InAlGa2Y2N6 in P1 by PET-MAD-S 1.6+D3(BJ) (machine-learned potential) -> compression modulus 159 GPa